Simulation summary

Calculations on an O atom (bonded to H and C, and to Ru of the surface) of intact adsorbed MeOH on bare RuAl(110) (coverage 1.00 per nm²) with r²SCAN ΔSCF on r²SCAN+rVV10 geometries (remark: its lab check passed, but had no case like this) yield a core-level O 1s binding energy (from the Fermi level, calibrated to one measured line) of 533.38 eV.

Calculations on an O atom (in C8H8O2Ru; bonded to C, and to Ru of the surface; one of 2 alike) of reacted tricarbonyl(1,3-cyclohexadiene)ruthenium (split into C8H8O2Ru (on Ru) and CO (on Ru)) on bare Ru(0001) (coverage 0.99 per nm²) with r²SCAN ΔSCF on r²SCAN+rVV10 geometries (remark: its lab check passed, but had no case like this; other products may be lower) yield a core-level O 1s binding energy (from the Fermi level, calibrated to one measured line) of 530.70 eV.

Calculations on an O atom (in O2S; bonded to S) of reacted SO2 (inserted into a surface Si-Si bond) on (2×1)-reconstructed Si(100) surface with each dimer atom capped by one H (adsorption density 0.85 nm⁻²) with PBEsol ΔSCF on r²SCAN+rVV10 geometries (remark: its lab check passed, but had no case like this; other products may be lower) yield a core-level O 1s binding energy (from the vacuum level of the adsorbate-free surface, calibrated to one measured line) of 535.35 eV.

Calculations on a surface O atom (bonded to Zr, and to Mo of the adsorbate; 0.8 Å above the adsorbate-free surface's top heavy atom) beside the adsorbed product of the step O-H* + MoO2Cl2 → O-MoO2Cl* + HCl on hydroxylated monoclinic ZrO₂(1̄11) surface (4.5 bridging OH/nm²) (adsorption density 0.75 nm⁻²) with HSE06 ΔSCF on r²SCAN+rVV10 geometries (remark: its lab check passed, but had no case like this; the product may have lower forms) yield a core-level O 1s binding energy (from the vacuum level of the adsorbate-free surface, calibrated to one measured line) of 535.53 eV and a core-level O 1s binding-energy shift (relative to the substrate's own line) of 0.90 eV.

With PBEsol ΔSCF on r²SCAN+rVV10 geometries, we obtain for an O atom (in a molecule with no bond to the surface; bonded to H and C; donating an H bond to N) of intact adsorbed HCOOH on amorphous Si3N4 with 4.3 NH2 and 4.3 NH per nm² (coverage 0.86 per nm²) (remark: its lab check passed, but had no case like this; one small patch, and a learned potential made the glass; the surface is metastable, as it has a lower form) a core-level O 1s binding energy (from the vacuum level of the adsorbate-free surface, calibrated to one measured line) of 537.05 eV.

Calculations on a surface O atom (bonded to Ti, and to Ti of the adsorbate; 0.3 Å above the adsorbate-free surface's top heavy atom) beside the adsorbed product of the step O-Ti(OiPr)3* + H2O → O-Ti(OH)(OiPr)2* + iPrOH (earlier: Ti(OiPr)4 binds at O-H and loses OiPr as iPrOH) on surface-hydroxylated anatase TiO₂(001) (4.7 OH_t/nm²) (adsorption density 0.78 nm⁻²) with HSE06 ΔSCF on r²SCAN+rVV10 geometries (remark: its lab check passed, but had no case like this; the real surface's full reconstruction is left out; the product may have lower forms) yield a core-level O 1s binding energy (from the vacuum level of the adsorbate-free surface, calibrated to one measured line) of 535.47 eV and a core-level O 1s binding-energy shift (relative to the substrate's own line) of -0.28 eV.

With HSE06 ΔSCF on r²SCAN+rVV10 geometries, we obtain for an O atom (bonded to H and C, and to Hf of the surface) of intact adsorbed HCOOH on pristine monoclinic HfO₂(1̄11) (adsorption density 0.76 nm⁻²) (remark: its lab check passed, but had no case like this; at best metastable, as a reacted form is lower) a core-level O 1s binding energy (from the vacuum level of the adsorbate-free surface, calibrated to one measured line) of 538.26 eV and a core-level O 1s binding-energy shift (relative to the substrate's own line) of 2.78 eV.

With r²SCAN ΔSCF on r²SCAN+rVV10 geometries, we obtain for an O atom (in C5H2F6O2; bonded to H and C; donating an H bond to O) of reacted hexafluoroacetylacetone (enol) (turned into C6H5F6O2 (with CH3 from the slab, on Si)) on amorphous SiO₂ with 4.1 Si-CH₃ groups/nm² (adsorption density 0.69 nm⁻²) (remark: its lab check passed, but had no case like this; one small patch, and a learned potential made the glass; other products may be lower) a core-level O 1s binding energy (from the vacuum level of the adsorbate-free surface, calibrated to one measured line) of 538.59 eV, a core-level O 1s binding-energy shift (relative to the substrate's own line) of 1.25 eV, an initial-state part of the O 1s shift (relative to the substrate's own line) of 1.03 eV and a final-state (screening) part of the O 1s shift (relative to the substrate's own line) of 0.22 eV.

Calculations on a surface O atom (bonded to 3 Al, and to Mo of the adsorbate; 0.1 Å below the adsorbate-free surface's top heavy atom; one of 2 alike) beside the adsorbed product of the step MoCl5 → MoCl4* + Cl* on bare α-Al2O3(0001) (coverage 0.73 per nm²) with PBEsol ΔSCF on r²SCAN+rVV10 geometries (remark: its lab check passed, but had no case like this; the product may have lower forms) yield a core-level O 1s binding energy (from the vacuum level of the adsorbate-free surface, calibrated to one measured line) of 536.11 eV and a core-level O 1s binding-energy shift (relative to the substrate's own line) of 0.65 eV.

Calculations on an O atom (bonded to 4 Hf at 2.12 to 2.25 Å; 5.2 Å into the amorphous HfO2 from the electrode's outer plane) in a stack of amorphous HfO2 between Pt(111) electrodes with r²SCAN ΔSCF (remark: atoms' shifts narrowly missed their lab check; one small model of the interface; the stack has a lower, rebuilt form; the oxide's binding energies are probably too high) yield a core-level O 1s binding energy (from the Fermi level, calibrated to one measured line) of 529.34 eV.

Calculations on a surface O atom (bonded to Ga and In, and to In of the adsorbate; 0.8 Å below the adsorbate-free surface's top heavy atom; one of 2 alike) beside reacted InEt3 (split into C4H10In (on O) and C2H5 (on In)) on clean amorphous InGaZnO₄ surface (adsorption density 0.86 nm⁻²) with PBEsol ΔSCF on r²SCAN+rVV10 geometries (remark: its lab check passed, but had no case like this; one small patch, and a learned potential made the glass; other products may be lower) yield a core-level O 1s binding energy (from the vacuum level of the adsorbate-free surface, calibrated to one measured line) of 536.06 eV and a core-level O 1s binding-energy shift (relative to the substrate's own line) of -0.03 eV.

With r²SCAN ΔSCF on r²SCAN+rVV10 geometries, we obtain for a surface O atom (bonded to H and Zn, and to Zn of the adsorbate; 0.6 Å above the adsorbate-free surface's top heavy atom) beside the adsorbed product of the step O-H* + ZnEt2 → O-ZnEt* + C2H6 on hydroxylated wurtzite ZnO(0001) (5.6 bridging OH/nm²) (adsorption density 0.92 nm⁻²) (remark: its lab check passed, but had no case like this; the slab has an unscreened polarization field; the slab's own field lowers the top's lines by roughly 0.2 eV against the substrate's; the product may have lower forms) a core-level O 1s binding energy (from the vacuum level of the adsorbate-free surface, calibrated to one measured line) of 534.73 eV, a core-level O 1s binding-energy shift (relative to the substrate's own line) of 1.45 eV and an initial-state part of the O 1s shift (relative to the substrate's own line) of 0.30 eV.